Calculated properties

DFT-PBE gives ordered In0.25Ga0.75Te [I422] (remark: doubtful: the cell and its end members may not have kept one structure) an enthalpy of mixing ΔH_mix from the I4/mcm end members InTe and GaTe of -15.61 meV per atom.
DFT-PBE predicts that InGaTe2 [I222] (remark: doubtful: the cell and its end members may not have kept one structure) has an enthalpy of mixing ΔH_mix from the I4/mcm end members InTe and GaTe of 7.066 meV per atom.